L10 VRh, point defect Ni_Rh, 1 in 16 by r2SCAN meta-GGA → substitution energy 0.4 eV
Zr3TiMo4Ge4 in Pm by r2SCAN meta-GGA → density 8.068 g/cm³, mean distance to the nearest neighbour 2.628 Å, lattice constant a 6.988 Å, lattice constant b 3.529 Å, lattice constant c 8.312 Å, β of the conventional cell 90.06 °
K2CdSiTe4, film, in (100) orientation,, about 13 Å thick (on the ordered crystal's own axes), with Se for the outermost Te by GGA-PBEsol → calculated band gap 1.5 eV
Be2CuGaS4 in I-42m, point defect Sn_Ga, 1 in 4 by r2SCAN meta-GGA → substitution energy 2.6 eV
Mg2CdZnO4 in I-42m, (1 0 0) face, 4.7 Å film by DFT-LDA → electron affinity 6.0 eV
In2AlGa3P6 in Cm by PET-OMAD-S (machine-learned potential) → bulk modulus 67 GPa
K3ZnF6 in I4/m, neutral point defect F_i, 30-atom cell, from the pure elements by vdW-DF3-opt1 (remark: doubtful: it includes the strain energy of another functional's geometry) → formation energy 0.2 eV
Be2BO3F in R-3c, point defect Sn_B, 1 in 6 by r2SCAN meta-GGA (remark: doubtful: two programs disagree under PBEsol) → largest spin moment on one atom 0.136 μB